DFT results

## Bi2TeSe (R-3m)
SevenNet-0 (machine-learned potential) results
remark: doubtful: it relaxed to a cell whose proportions differ from the given one's by over 8%
V/N: 31.4 Å3/atom

## In2Ga3As5 (I-4m2), +0.75% uniaxial strain along [110]
PBEsol results
V/N: 24.9 Å3/atom